Within the study of adsorption in HSE06+D4 (starting from r2SCAN's structures), the (0001) CaSc2Cu9 surface (space group R-3m) is found to have an adsorption energy E_ads of COOH calculated using HSE06 with the D4 dispersion correction of -1.73 eV, a HSE06-D4 relative adsorption energy ΔΔE_ads(COOH − HCOO) of 1.08 eV and an adsorption energy E_ads of HCOO calculated using HSE06 with the D4 dispersion correction of -2.81 eV.